Simulation summary

crystal  symmetry  method  incompressibility [GPa]
AlB$_{2}$N$_{3}$  Cmc2$_{1}$, no. 36  DFT (PBEsol)  292